Simulation summary

Calculations on MoSeTe (space group Pm) with LAK yield a m$_h$* (harmonic average over directions) of 1.204 mₑ.

Calculations on stannite-type Cu$_2$CdGeTe$_4$ (+0.8% uniaxial strain along [001]) with r²SCAN (remark: without LO-TO splitting) yield a maximum zone-center phonon frequency (no LO-TO splitting) of 222 cm-1.

Calculations on Fr$_2$CuAgTiTe$_4$ (space group C222, No. 21) with GGA-PBEsol (remark: without LO-TO splitting) yield a maximum zone-center phonon frequency (no LO-TO splitting) of 283 cm-1.

With r²SCAN, we obtain for Ca₆SeSTe₄ (space group C2/m, monoclinic) (keeping the Sr₆SeSTe₄ lattice) a softest optical mode frequency at q = 0 (negative if unstable) of 52.69 cm-1, an orientationally averaged electronic relative permittivity ε$_r$,∞ of 5.285 and a directionally averaged long-wavelength refractive index of 2.299.

With GGA-PBEsol, we obtain for Gd$_3$GaO (space group P-4m2, No. 115) a heat of formation of -1.49 eV atom⁻¹.

Calculations on La$_2$ZnAgGe$_2$ (space group P-6m2, No. 187) with r²SCAN yield a mean atomic volume of 23.9 Å3/atom.

Calculations on WTaPd$_4$ (space group P4/mmm, No. 123) with GGA-PBEsol yield a second-order elastic constant C$_{33}$ of 311.1 GPa, a second-order elastic constant C$_{44}$ of 117.3 GPa, an intraband plasma frequency ω$_p$ (isotropic average) of 6.198 eV, a Drude ħω_p (ab-plane component) of 6.790 eV, a c-axis Drude plasma frequency of 4.798 eV and a direction-averaged resistivity scaling figure of merit (ρ$_{0λ}$) of 7.672 10⁻¹⁶ Ω m².

With PET-OMat-S (machine-learned potential), we obtain for YSH (space group P63/mmc) (+2% biaxial strain in the (11-20) plane) (remark: without LO-TO splitting) a maximum zone-center phonon frequency (no LO-TO splitting) of 1159 cm-1.

With r²SCAN, we obtain for ZrPtIn$_5$ (space group P4/mmm, No. 123) a mean atomic volume of 22.2 Å3/atom.

With r²SCAN, we obtain for ZrVAl2 (space group I4/mmm) (on the lattice of TiVAl2) (remark: without LO-TO splitting) a maximum zone-center phonon frequency (no LO-TO splitting) of 375 cm-1.

Calculations on Ba2Au2Sn (space group Immm) (-3% biaxial strain in the (100) plane) with GGA-PBEsol yield a density of states N(E) averaged over approximately E$_F$ ± 0.2 eV of 0.367 states/eV per atom, a total energy per atom referenced to zero strain of 10.62 meV/atom and a ⟨σ$_∥$⟩ (tension positive) of -2.062 GPa.

With DFT-LDA, we obtain for MgZnRb2F6 (space group Fm-3m) an electron effective mass of 0.50 mₑ.

Calculations on Cs$_3$La$_3$Te$_5$S (space group Cm, No. 8) with r²SCAN yield a low-frequency dielectric constant of 12.0.

With GGA-PBEsol, we obtain for Al$_2$SiO$_5$ (space group Cmcm, No. 63) a softest optical mode frequency at q = 0 (negative if unstable) of 158.1 cm-1, an orientationally averaged electronic relative permittivity ε$_r$,∞ of 3.146 and a directionally averaged long-wavelength refractive index of 1.774. In experiments on Al2SiO5 (sillimanite, Pnma), the refractive index is 1.666 (at 589 nm, mean over directions).

With GGA-PBEsol, we obtain for MgCd₃SeSTe₂ (space group #6) a m$_h$* (harmonic average over directions) of 0.218 mₑ, a Hill-averaged shear modulus G$_H$ of 14.38 GPa, an E$_{VRH}$ of 39.10 GPa, an ω$_{max}$(Γ) of the simulation cell of 303.7 cm-1, an alloy formation enthalpy from the Amm2 parent compounds MgCd$_3$Se$_2$Te$_2$ and MgCd$_3$S$_2$Te$_2$ of 1.662 meV/atom and a ν$_{VRH}$ of 0.359.

Calculations on SnPbSi2CGe3 (space group Cm) with DFT-LDA (remark: doubtful: it includes the strain energy of another functional's geometry) yield a heat of formation of 0.37 eV atom⁻¹.

Calculations on HfZrN$_2$O (space group I4mm, No. 107) with GGA-PBEsol (remark: doubtful) yield an electron effective mass of 0.32 mₑ.

Calculations on ordered Si$_{0.5}$Ge$_{0.125}$Sn$_{0.375}$ (space group Pmm2, No. 25) (+0.8% biaxial strain in the (010) plane) with GFN1-xTB (tight binding) yield a mean atomic volume of 25.9 Å3/atom.

Calculations on Sr2Ga3Al5 (space group P-4m2) with HISS yield a density of states N(E) averaged over approximately E$_F$ ± 0.2 eV of 0.176 states/eV per atom.

Calculations on RbSnScF6 (space group P1) with r²SCAN (remark: doubtful) yield a transverse sound velocity v$_t$ of the polycrystalline aggregate of 1.740 km s⁻¹ and a Debye temperature from elastic constants of 223.3 K.

Calculations on ordered Ge$_{0.2}$Si$_{0.8}$C (space group I-4m2, No. 119) with GFN1-xTB (tight binding) yield a second-order elastic constant C$_{33}$ of 319.6 GPa, a second-order elastic constant C$_{44}$ of 167.4 GPa, a ν$_{VRH}$ of 0.226, a Vickers hardness (empirical model) of 19.89 GPa, a longitudinal acoustic velocity (polycrystalline average) of 10.24 km s⁻¹ and a transverse sound velocity v$_t$ of the polycrystalline aggregate of 6.091 km s⁻¹.

Calculations on Sn3Ge7 (space group R3m) with DFT-LDA yield a mean atomic volume of 25.2 Å3/atom.

With GGA-PBEsol, we obtain for Ni$_3$FeAl$_4$ (space group P4/mmm, No. 123) a B$_0$ of 178 GPa.

With PBEsol+DMFT, we obtain for SrFe$_2$O$_6$ (space group P-31m, No. 162) (on the lattice of SrRu2O6) a largest screened d-shell local moment in the paramagnetic phase of 2.980 Bohr magnetons and a largest instantaneous d-shell magnetic moment of 3.238 Bohr magnetons.